First-principles data

NaFeGe$_2$O$_6$ pyroxene, (001) slab, 5.3 Å film by r²SCAN+rVV10 (remark: not the ground state) -> ionization potential 6.8 eV
ZrGe$_2$O$_6$, (10$\bar{1}$1)-oriented film, about 12 Å thick (on the ordered crystal's own axes), with Se for the outermost O by r2SCAN meta-GGA -> ionization potential 6.4 eV
monoclinic InSbSe in No. 6, 2D sheet, 4 layers by r²SCAN+rVV10 (remark: doubtful) -> ionization potential 3.9 eV
orthorhombic BaSn$_2$O$_3$ in No. 74, (100) slab, 9.2 Å film by WC -> ionization potential 4.0 eV